DFT results

## H at an interstitial site in amorphous In-Sn-Zn oxide (In:Sn:Zn = 1:1:1 at. ratio), S6 (150-atom structural model)
r2SCAN results
remark: a learned potential made the glass; not checked against measurements
all-O-site mean energy relative to the global minimum found, q = +1: 0.87 eV
SD of the energy over all O sites, q = +1: 0.40 eV

## hydrogen interstitial defect in a-In-W-O, In/W = 14/1, S5 (156-atom structural model)
r2SCAN results
remark: a learned potential made the glass; not checked against measurements
all-O-site mean energy relative to the global minimum found, q = +1: 0.94 eV
SD of the energy over all O sites, q = +1: 0.36 eV

## H at an interstitial site in amorphous In-Hf-Zn oxide (In:Hf:Zn = 3:1:2 at. ratio), S3 (145-atom structural model)
r2SCAN results
remark: a learned potential made the glass; not checked against measurements
all-O-site mean energy relative to the global minimum found, q = +1: 0.87 eV
SD of the energy over all O sites, q = +1: 0.40 eV

## interstitial H in amorphous In-Si oxide (In:Si = 5:1), 155-atom sample no. 1
r2SCAN results
remark: a learned potential made the glass; not checked against measurements
all-O-site mean energy relative to the global minimum found, q = +1: 0.86 eV
SD of the energy over all O sites, q = +1: 0.46 eV

## interstitial H in amorphous In-Si oxide (In:Si = 14:1), 152-atom sample no. 4
r2SCAN results
remark: a learned potential made the glass; not checked against measurements
all-O-site mean energy relative to the global minimum found, q = +1: 0.67 eV
SD of the energy over all O sites, q = +1: 0.38 eV

## hydrogen interstitial defect in a-In-Ti-O, In/Ti = 5/1, S2 (155-atom structural model)
r2SCAN results
remark: a learned potential made the glass; not checked against measurements
all-O-site mean energy relative to the global minimum found, q = +1: 0.95 eV
SD of the energy over all O sites, q = +1: 0.36 eV